Q: What does PET-OMAD-S (machine-learned potential) give for the (100) surface of KAgTe [P4/nmm] (11.8 Å film)?
A: The surface energy is 0.30 J/m².

Task: estimate the PBEsol result for ScIn3O6 [R3].
Answer: shear modulus (Hill average) 66.53 GPa, Young's modulus (Hill average) 176.7 GPa, elastic constant C11 288.0 GPa, elastic constant C12 152.4 GPa, elastic constant C13 116.8 GPa and elastic constant C33 220.5 GPa